First-principles data

## Hf3TaS2Te5Se in Pm, -1.5% biaxial strain in the (010) plane
r2SCAN meta-GGA results
density of states within about 0.4 eV of the Fermi level: 0.358 states/eV per atom